Computed values

Ni in Fm-3m, C trapped at a vacancy, ferromagnetic, C next to 6 Ni by RPBE → shortest C-Ni interatomic distance 1.85 angstrom, C distance to the closest unrelaxed Ni site (occupied sites only) 1.75 angstrom, off-centre distance of C from the nearest Ni vacancy site 3.0 angstrom
C_i at the Σ9(221)[11̄0] STGB in NiAl (CsCl type), 1.35 solute atoms per nm² by DFT (r2SCAN) (remark: a lower structure may exist) → d_min(C-Ni) 1.91 angstrom, d_min(C-Al) 1.99 angstrom, q_Bader(C solute) -2.35 e, dilation normal to the GB plane relative to the clean GB 0.03 angstrom